First-principles data

* cubic MgCr3Se4 (space group #221): r²SCAN volume 19.2 Å³/atom
* Cu3Pd(P2O7)2 (space group P-1): HSE computed band gap 3.02 eV
* Mn3Ir7Al6 (space group P4mm): r²SCAN density 12.75 g/cm³, energy above competing phases 24 meV/atom, cohesive energy 5.91 eV/atom, states at Fermi level 0.21 per eV per atom
* MgHgZn2Te4 (space group I-4), (103) surface: r2SCAN+rVV10 surface energy 0.51 J/m2
* tetragonal CsRbCu4F12 (space group #119): HSE computed band gap 0.22 eV
* orthorhombic Ti4O3N2 (space group #71): r²SCAN computed band gap 0.00 eV
* orthorhombic K2PrCl5 (space group #62), (001) surface: r2SCAN+rVV10 surface energy 0.33 J/m2
* TiMoSi2 (space group Pnma): r²SCAN density 5.74 g/cm³, energy above competing phases 77 meV/atom, cohesive energy 5.48 eV/atom, states at Fermi level 0.29 per eV per atom
* orthorhombic BiAlO3 (space group #19), spin polarisation off: r²SCAN volume 14.8 Å³/atom
* TiMn2Rh (space group P4/nmm): r²SCAN largest atomic moment 3.79 μB, magnetisation 0.00 T, size of the spin polarisation at Fermi level 0.00 %, lead of parallel spins over the best other order -33 meV per magnetic atom
* Lu2NiO4 (space group Pnma): r2SCAN+U energy of formation -3.00 eV/atom
* orthorhombic TiFeSi (space group #62): GGA-PBEsol shear modulus 98 GPa, Young's modulus 252 GPa